First-principles data

[r2SCAN meta-GGA] corundum V₂O₃ (No. 167), -3% biaxial strain in the (10-10) plane, other dimensions held: DOS within ~0.2 eV of E_F = 0.428 states/eV per atom, electron spin polarization in an energy window around E_F = 99.93 %, largest on-site spin moment = 1.614 Bohr magnetons; vs measured: unstrained V2O3 (R-3c): ordered moment 1.2 μB (for V)
[DFT (PBEsol)] ordered W₀.₅Mo₀.₅Ru (No. 123): V/N = 14 Å³/atom
[AM05] GeSiCSn (No. 160): E_form = 0.4 eV per atom
[DFT (PBEsol)] GeSi₆C (No. 156), +1% biaxial strain in the (0001) plane: V/N = 18 Å³/atom
[DFT (PBEsol)] Si₅CGe₄ (No. 119) (remark: without LO-TO splitting): highest optical phonon frequency at Γ = 516 cm^-1
[r2SCAN+D3(BJ)] InSiS₃ (No. 12): effective mass of electrons = 0.56 m₀
[PET-OMAD-S (machine-learned potential)] ZnSbAs (No. 156): E_form = 0.1 eV per atom
[HISS] NaAlO₂ (No. 122): calculated minimum direct band gap = 7.106 eV
[MACE-MPA-0 (machine-learned potential)] Ti4PdAg3 (P4/mmm) (remark: without LO-TO splitting): highest optical phonon frequency at Γ = 227 cm^-1
[HSE06 hybrid DFT] ScInCdAl (No. 47): Debye temperature from elastic wave velocities = 341.9 K
[AM05] Sr₃Sn₂O₇ (No. 65): effective mass of electrons = 0.28 m₀
[r2SCAN-L] ordered Ta₀.₇₅Nb₀.₂₅N (No. 187): DOS within ~0.2 eV of E_F = 0.035 states/eV per atom
[HSE06 hybrid DFT] BaCdOPo (P63mc), +2.25% biaxial strain in the (10-10) plane, other dimensions held: calculated minimum direct band gap = 1.335 eV
[HSE06 hybrid DFT] Ca₄PCl₅ (No. 12), +1% uniaxial strain along [100]: calculated minimum direct band gap = 2.857 eV
[DD-PBE0] CsYS₂ (No. 166): calculated minimum direct band gap = 4.205 eV
[DFT-LDA] Ti2Pt2GeSi (R3m): E_form = -0.9 eV per atom
[HSE06 hybrid DFT] Mg4PdCu (I422): V/N = 19 Å³/atom
[DFT (PBEsol)] Ag₂CdVTe₄ (No. 121), -1.5% uniaxial strain along [001]: DOS within ~0.2 eV of E_F = 0.372 states/eV per atom, electron spin polarization in an energy window around E_F = 99.01 %, largest on-site spin moment = 1.202 Bohr magnetons, E_strained − E_unstrained = 0.303 meV atom⁻¹, axial stress under uniaxial loading (tensile positive) = -0.259 GPa
[CHGNet 0.3.0 (machine-learned potential)] DyFe₂O₆ (No. 162) (remark: without LO-TO splitting): highest optical phonon frequency at Γ = 576 cm^-1
[HSE06 hybrid DFT] Ag₂CO₃ (No. 11), at 5 GPa: calculated minimum direct band gap = 2.797 eV
[SevenNet-l3i5 (machine-learned potential)] KRbI₂O₆ (No. 6): V/N = 19 Å³/atom
[r2SCAN meta-GGA] TaMn₄Rh (No. 216): E_form = 0.1 eV per atom
[HSEsol] Cs₂VI₃F (No. 71): V/N = 35 Å³/atom
[HSE12s] KGaGe (No. 194), on the lattice of KGaSi: calculated bandgap energy = 0.5 eV